First-principles data

## isolated Al adatom on the clean, W-terminated WC(0001) surface
r2SCAN+rVV10 results
shortest interatomic distance to W at the equilibrium adsorption site (lowest in energy): 2.60 Å
vertical adatom height in the most favourable adsorption site, referenced to the clean surface's outermost atom: 2.10 Å
Bader charge at the lowest-energy site: 0.61 e
unsigned Hirshfeld spin moment of the adatom in its ground-state adsorption site: 0.76 μ_B

## a single Pt adatom on W(110) under 3% of biaxial tension
r2SCAN+rVV10 results
minimum adatom–W distance at the TS of the lowest-barrier hop: 2.46 Å
Δz from the clean surface's topmost atom, at the saddle point of the hop with the lowest activation energy: 1.95 Å
Bader charge at the saddle point for the most favorable hop: -0.80 e
magnitude of the adatom's Hirshfeld spin moment at the transition state of the lowest-barrier hop: 0.00 μ_B